Calculated properties

SnGe3P4 in Pm
functional: r2SCAN+D3(BJ)
energy relative to the C2/m ordering: 4.572 meV/atom

AlTa2HfC4 in P1, P1 order with 50% unlike pairs
functional: optB88-vdW
remark: doubtful: it includes the strain energy of another functional's geometry
energy relative to the C2/m ordering: -1.665 meV/atom